Compound  System  Functional  Remark  Nuclear quadrupole coupling constant C_Q of ¹⁷O [MHz]
am-InGaZnO$_4$  O atom (bonded to 2 In, 1 Ga and 1 Zn; 3.61 Å from the defect) at an O vacancy holding one H (charge +1; as H on metal; the missing O was bonded to 3 In and 1 Ga; nearest metals Ga at 1.9 Å, In at 2.2 Å, In at 2.4 Å, In at 2.6 Å and Ga at 3.6 Å)  HSE06 on r²SCAN geometries  such values missed their lab check; a learned potential made the glass  4.10